Simulation summary

formula & space group & system & functional & remark & lowest principal value of the migration dipole tensor, P$_{saddle}$ − ⟨P$_{ground}$⟩ with the ground state averaged over its orientations (positive when it dilates the lattice) [eV] & middle eigenvalue of ΔP = P$_{saddle}$ − ⟨P$_{ground}$ state⟩, with ⟨ ⟩ the average over orientations (positive for lattice expansion) [eV] & maximum eigenvalue of the elastic dipole difference P$_{saddle}$ − ⟨P$_{gs}$⟩, with ⟨ ⟩ the average over orientations (positive = expansive) [eV] \\
\hline
polar orthorhombic hafnium(IV) oxide & Pca2$_1$ & interstitial C diffusion, path: the lowest for long-range travel along one line, charge -2 & HSE06 & a rival form or path lies close; not checked against measurements & -2.0 & 3.7 & 16.4 \\
3C-carborundum & F$\bar{4}$3m & $\mathrm{V_{C}}$-mediated $\mathrm{O_{C}}$ diffusion, path: the lowest for long-range travel, charge +2 & PBEsol & a rival form or path lies close; not checked against measurements & -14.2 & 12.8 & 18.5 \\
monoclinic ZrO2 & P21/c & Ag migration by the interstitial mechanism, path: the lowest for long-range travel, charge +1 & PBEsol & a rival form or path lies close; not checked against measurements & 0.8 & 9.3 & 14.0 \\
diamond cubic elemental silicon & Fd$\bar{3}$m & interstitial Ar diffusion, path: the lowest for long-range travel, charge 0 & r2SCAN & a rival form or path lies close; this method missed its lab check & -14.8 & 7.1 & 7.1 \\
zinc-blende InP & F-43m & Ge migration by the interstitial mechanism, path: the lowest for long-range travel, charge +2 & PBEsol & the same calculation in r2SCAN missed its lab check & -3.8 & 3.7 & 3.7 \\
diamond-cubic germanium & - & interstitial Mn diffusion, path: the lowest for long-range travel, charge +2 & PBEsol & the same calculation in r2SCAN missed its lab check & 1.8 & 1.8 & 3.3 \\
beta-trisilicon tetranitride & - & interstitial P diffusion, path: the lowest for long-range travel along one line, charge +1 & r2SCAN & a rival form or path lies close; not checked against measurements & -3.3 & -2.2 & 4.3 \\
hexagonal close-packed titanium & - & $\mathrm{V_{Ti}}$-mediated $\mathrm{Ru_{Ti}}$ diffusion, path: the lowest for long-range travel & RPBE & a rival form or path lies close; the same calculation in PBEsol missed its lab check & -4.0 & 0.7 & 3.3 \\